Simulation summary

EV93 run on Cd2SiO4 (C2/m) finished: calculated band gap E_g = 1.22 eV
r²SCAN+D3(BJ) run on Cu2HgSnTe4 (I-42m), +0.75% shear strain between [110] and [001] finished: calculated band gap E_g = 0.00 eV
LAK run on Fe3Ge (Pm-3m), +1.6% biaxial strain parallel to (001), zero out-of-plane strain finished: calculated band gap E_g = 0.00 eV
HSE06 run on Al4P3As (P-4m2), +1% biaxial strain in the (001) plane finished: calculated band gap E_g = 2.11 eV